monoclinic Na₂AgP₄O₁₂ (C2/c) was studied in r2SCAN, where its energy of formation equals -2.13 eV per atom.